DFT results

When ScGaO₃ (scandium gallium oxide) (No. 194) (+2.4% biaxial strain in the (11-20) plane) is calculated with PBEsol, the V/N is 11 Å3/atom.